Calculated properties

| Crystal | Functional | Shortest bond from adsorbate Pt to surface Si [Å] | Shortest bond from adsorbate Pt to surface Pt [Å] | Shortest bond from adsorbate C to surface Si [Å] | Longest C-C bond length within the adsorbate [Å] | Longest Pt-C bond length within the adsorbate [Å] |
|---|---|---|---|---|---|---|
| Pt(MeCp) adsorbed on Si-terminated PtSi(011) (axes b < a < c) | rev-vdW-DF2 | 2.33 | 2.76 | 1.98 | 1.52 | 2.30 |